Simulation summary

| formula | case | theory | remark | ¹⁷O NMR quadrupolar coupling parameter C_Q [MHz] |
|---|---|---|---|---|
| amorphous InGaZnO4 of low density (5.53 g/cm³) | O atom (bonded to 2 In and 1 Ga; 2.83 Å from the defect) at an O vacancy holding one H (charge -1; as H on metal; the missing O was bonded to 3 In and 1 Ga; nearest metals Ga at 1.9 Å, In at 2.6 Å, In at 2.7 Å, In at 3.1 Å and Ga at 3.2 Å) | LAK on r2SCAN geometries | such values missed their lab check; a learned potential made the glass; metals trap two of the electrons, and in HSE06 such forms are almost never as stable as charge +1; includes a lasting rearrangement of the glass | 6.04 |